Calculated properties

[DFT (r2SCAN)] Ti3GeN2 [P63/mmc], (10-12) surface: work function = 3.52 eV
[DFT (LDA)] (010)-oriented Pt4Si surface [Cmmm, #65]: work function = 5.92 eV
[DFT (r2SCAN)] (11-20)-oriented Ga2Y surface [P6/mmm, #191]: work function = 4.28 eV
[DFT (r2SCAN)] (001)-oriented MoTiSb surface [I4/mmm, #139]: work function = 3.95 eV
[DFT (r2SCAN)] (10-12)-oriented Cu2SrSi surface [P63/mmc, #194]: work function = 3.24 eV
[DFT (r2SCAN)] (041)-oriented Al2RhSr surface [Cmcm, #63]: work function = 3.41 eV
[DFT (r2SCAN)] (331)-oriented AlReMo2 surface [Fm-3m, #225]: work function = 4.54 eV
[DFT (r2SCAN)] (211)-oriented Ni8Si surface [I4/mmm, #139]: work function = 4.43 eV
[DFT (r2SCAN)] (01-12)-oriented Ti6AlO3 surface [P-3m1, #164]: work function = 3.48 eV
[DFT (r2SCAN)] (001)-oriented Cd8V16C11 surface [P2/m, #10]: work function = 4.40 eV
[DFT (r2SCAN)] (10-10)-oriented Tc2RhO6 surface [P-31m, #162]: work function = 5.54 eV
[DFT (r2SCAN)] (121)-oriented GaV5C2 surface [Immm, #71]: work function = 4.20 eV
[DFT (r2SCAN)] VCoP [Pnma], (101) surface: work function = 4.15 eV
[DFT (r2SCAN)] Th2Rh12As7 [P-3], (10-10) surface: work function = 4.71 eV
[DFT (r2SCAN)] palladium monoselenide (PdSe) [P42/mmc, #131], (103) slab: work function = 5.00 eV
[DFT (r2SCAN)] Ni3Ru2Al6 [Immm], (100) surface, no spin: work function = 4.83 eV
[DFT (r2SCAN)] Cu2GeTe3 [Imm2], (010) surface: work function = 4.66 eV
[r2SCAN+rVV10] (0001)-oriented Y2Cu2O3HSeS surface [R-3m, #166]: work function = 1.37 eV
[DFT (r2SCAN)] LuNiSn [Pnma], (100) surface, no spin: work function = 2.84 eV
[DFT (r2SCAN)] (10-12)-oriented SnNiLi surface [P63/mmc, #194], NM calculation: work function = 4.02 eV
[DFT (r2SCAN)] (11-20)-oriented Al2Os2FeTi surface [P-3m1, #164]: work function = 4.72 eV
[r2SCAN+rVV10] (331)-oriented InZnRh2 surface [Fm-3m, #225]: work function = 4.63 eV
[DFT (r2SCAN)] (021)-oriented ZnIrHf surface [Cmcm, #63]: work function = 3.61 eV
[DFT (r2SCAN)] (001)-oriented TaThBa2O6 surface [I4/m, #87]: work function = 2.12 eV
[r2SCAN+rVV10] (001)-oriented Ir2CsAs2 surface [I4/mmm, #139]: work function = 1.62 eV
[r2SCAN+rVV10] CsCo4Ge3 [P4/mmm], (001) surface: work function = 1.48 eV
[DFT (r2SCAN)] (2-1-16)-oriented Ti2HfPdS6 surface [R-3, #148]: work function = 5.16 eV
[DFT (r2SCAN)] (210)-oriented NiTaB2 surface [Pnma, #62], NM calculation: work function = 4.69 eV
[DFT (r2SCAN)] (0001)-oriented Ir3Mg2Si surface [P63/mmc, #194]: work function = 3.72 eV
[DFT (r2SCAN)] (111)-oriented ZnRu2LaP surface [P4/nmm, #129]: work function = 3.91 eV
[DFT (r2SCAN)] LuThSi2 [C2/c], (001) surface: work function = 2.66 eV
[DFT (r2SCAN)] iron rhodium (FeRh) [P4/nmm, #129], (110) slab: work function = 4.74 eV